Task: estimate the PBEsol result for RuSi (Pm-3m) (under a constant hydrostatic tension of 2 GPa, in tension along [100], other stresses relaxed, stress and strain counted from the hydrostatic state) (remark: not checked against measurements; in r2SCAN an instability sets in before the peak).
Answer: ideal tensile strength (first maximum of the true stress) 27.1 GPa and critical engineering strain εc at peak tensile stress 10 %